Calculated properties

- Ba1 Fe2 O8 P2 (space group P-1), (100) surface, film thickness 4.0 Å: r2SCAN valence band maximum below the vacuum level 4.72 eV
- In2 Se1 Te1 (space group R3m): PBE+D4 (remark: without LO-TO splitting) ω_max(Γ) 207 1/cm
- Ga1 In1 Se2 (space group P-3m1), nanosheet, 1-layer: HSE06@PBE (remark: doubtful) valence band maximum below the vacuum level 6.49 eV
- Ge1 Nb1 Si3 W1 (space group Pm), V(Nb)^{0} center (next to 2 Ge and 8 Si), 24-atom host supercell, chemical potentials taken from the elemental phases: r²SCAN+SOC (remark: doubtful: it includes the strain energy of another functional's geometry) ΔE_f 3.90 eV
- C7 Mo2 W5 (space group Cm), H(i)^{0} center, 42 atoms per supercell: r2SCAN largest displacement of a host atom 0.067 Å
- Al1 Ni1, (001)-cut slab, roughly 10 angstroms thick, using the ordered phase's crystallographic axes, outermost aluminum atoms replaced by germanium: r2SCAN N(E) within ~0.2 eV of E_F 0.708 states/eV per atom
- Au2 Li4 Si1 Sn1 (space group R3m), V(Au)^{0} center (11-fold site), 32-atom host supercell, chemical potentials taken from the elemental phases: SCAN (remark: doubtful: it includes the strain energy of another functional's geometry) ΔE_f 2.31 eV
- In1 Sc3, (111)-cut slab, film thickness ~8 Å: PBEsol N(E) within ~0.2 eV of E_F 1.644 states/eV per atom
- Ag1 Cr1 Se1 Te1 (space group Cm): LDA highest spin moment of any atom 2.744 Bohr magnetons
- Bi3 Sb1 Te6 (space group Cm), nanosheet, 1-layer: PBE+D4 CBM depth below vacuum 4.32 eV
- LiPO2H2 (space group C2/m), sheet, 2 layers: HSE06@PBE CBM depth below vacuum 0.67 eV
- Al1 In1 N2 (space group I-42d), Pb(In) center, sublattice concentration 1/8: B3LYP calculated highest occupied to lowest unoccupied eigenvalue gap 0.000 eV
- Al5 As6 Ga1 (space group Pmm2), Se(As) center (site 3 of 4), 4.17% Se doping: PBE lattice parameter along the a axis 4.057 Å, b lattice parameter 12.22 Å, lattice constant c 5.732 Å, average distance from the impurity site to the 4 nearest atoms 2.589 Å, volume change per atom 0.469 %
- Mg3ZnO4 (space group Cmmm), neutral Mg-on-Zn antisite, under -1% of biaxial strain in the (001) plane ({110} on the underlying cubic axes), 32-atom cell, from the pure elements: LDA (remark: doubtful: it includes the strain energy of another functional's geometry) ΔE_f -2.68 eV
- N4 Nb3 Ta1 (space group Imm2): PBE N(E) within ~0.2 eV of E_F 0.197 states/eV per atom
- Ga7 Pt3 (space group Im-3m), V(Pt)^{0} center, 40-atom host supercell, Pt-rich regime: r2SCAN ΔE_f 2.63 eV
- Ba1 O6 Sr1 Ti2 (space group Amm2), Ni(Ti) center, sublattice concentration 1/8: PBEsol ΔE_sub 8.31 eV
- Sb4 Se3 Te3 (space group Pm), nanosheet, 1-layer: LDA (remark: doubtful) CBM depth below vacuum 4.46 eV
- Ge1 N4 Si2 (space group P21/m), (010) surface, film thickness 7.4 Å: CHGNet 0.3.0 (machine-learned potential) E_surf 1.90 J m-2
- SnGeSe2S2, sheet: PBE+D3+SOC valence band maximum below the vacuum level 6.05 eV
- Nb1 S2 Se2 W1 (space group P3m1), Ta(W) center, sublattice concentration 1/4: GFN1-xTB (tight binding) N(E) within ~0.4 eV of E_F 0.690 states/eV per atom
- Al1 As1 Ga1 Sb1 (space group R3m), Ga(As)^{0} center, 28-atom host supercell, chemical potentials taken from the elemental phases: LAK (remark: doubtful: it includes the strain energy of another functional's geometry) ΔE_f 2.21 eV
- Ag1 Li1 S1 (space group Cmcm): PBE (remark: doubtful: it includes the strain energy of another functional's geometry) enthalpy of formation -0.62 eV atom⁻¹
- V, (110)-cut slab, ~11 Å thick, outermost V replaced by Mn: PBE work function 4.39 eV